Simulation summary

ordered Hf0.5Ti0.5As0.5Sb0.5 (space group P3m1, trigonal), P3m1 order with 12% unlike pairs by HSE06 hybrid DFT → calculated bandgap energy 0.00 eV
Co4Pt5Cu (space group P4/mmm, tetragonal), +3% biaxial strain in the (001) plane, other dimensions held by HISS → calculated bandgap energy 0.00 eV
HfTi2Cu (space group P4/mmm) by WC → calculated bandgap energy 0.00 eV
ordered Hg0.75Zn0.25S0.5Te0.5 (space group P3m1, trigonal), -1.2% biaxial strain in the (0001) plane by r2SCAN meta-GGA → calculated bandgap energy 0.00 eV